Calculated properties

Ta2Nb3Te4 in Cm, no. 8; HSE12s (remark: doubtful: the cell and its end members may not have kept one structure); Nb5Te4–Ta5Te4 mixing energy (I4/m endmembers as reference): 8.741 meV atom⁻¹
Ta4NbTe4 in I4/m, no. 87; HSE06 (remark: doubtful: the cell and its end members may not have kept one structure); Nb5Te4–Ta5Te4 mixing energy (I4/m endmembers as reference): 23.32 meV atom⁻¹